Computed values

r2SCAN run on CuSn2 (Fm-3m), (111) surface, 11.1 Å film finished: γ_surf = 0.48 J/m2
HSE06 run on ZnIrLaCa (C2) finished: density of states within about 0.4 eV of the Fermi energy = 0.530 states/eV per atom